Simulation summary

wurtzite aluminium nitride (space group P6₃mc), Zr_Al-S_N complex, charge 0, spin 1, about C3v symmetry, nucleus: Al with 3 N at 1.85 to 1.87 Å and 1 S at 2.19 Å, 3.77 Å from the atom with the most spin, mean of 3 alike
functional: r²SCAN on HSE06 geometries
remark: the isotropic part lacks core polarization
isotropic ²⁷Al hyperfine coupling a: 19.5 MHz
axial ²⁷Al hyperfine coupling b (A∥ = a + 2b): 1.55 MHz

α-aluminum(III) oxide (space group R3̄c), Zr_Al-La_Al complex, charge +2, spin 1/2, about C1 symmetry, nucleus: Al with 6 O at 1.78 to 2.03 Å, 1.97 Å from the atom with the most spin
functional: HSE06
remark: the isotropic part lacks core polarization
isotropic ²⁷Al hyperfine coupling a: -13.6 MHz
axial ²⁷Al hyperfine coupling b (A∥ = a + 2b): 0.64 MHz